DFT results

According to DFT-HSE06, AuH5Rb2 [#107] has an atomic volume of 20.2 Å3/atom.
At the DFT (LDA) level, AuGa2La3 [#123] (under biaxial strain of -2.25% in the (001) plane) shows an atomic volume of 24.6 Å3/atom.
According to DFT (LDA), phosphorus(III) fluoride [#40] has an atomic volume of 15.1 Å3/atom.
According to r²SCAN+SOC, Ca2Au2AsP [Cm] has an atomic volume of 21.7 Å3/atom.